compound  system  method  remark  result
slab model of the orthorhombic Pca21 Hf0.5Zr0.5O2 (111) surface (free-standing, 5 cation layers)  polar axis c, Hf and Zr in alternate planes, with 5 H2O taken up on each face per 45 Å² cell  r2SCAN+rVV10  the same calculation in HSE06 missed its lab check; some molecules are loosely bound and turn easily; sensitive to the arrangement of H; the k-mesh can miss a band edge  ionization energy from the bulk VBM at the positive polar surface 4.60 eV; ionization energy from the bulk VBM at the negative polar surface 7.21 eV
slab model of the orthorhombic Pca21 ZrO2 (110) surface (free-standing, 8 cation layers)  polar axis c, 1×2 cell, bare  r2SCAN+rVV10  not checked against measurements; the k-mesh can miss a band edge  ionization energy averaged over both surfaces 5.83 eV; average electron affinity (EA) of the top and bottom surfaces 1.84 eV; calculated energy band gap (counting any surface states) 3.99 eV
substrate-free HfO2 film 8 cation layers thick, cut parallel to the (110) plane of the monoclinic P21/c crystal  with 1 × (O replaced by NH) on each face per 38 Å² cell  one-shot HSE06 on r2SCAN+rVV10 orbitals and geometries  not checked against measurements; sensitive to the arrangement of H; the k-mesh can miss a band edge  ionization energy averaged over both surfaces 6.13 eV; average electron affinity (EA) of the top and bottom surfaces 1.25 eV; calculated energy band gap (counting any surface states) 4.88 eV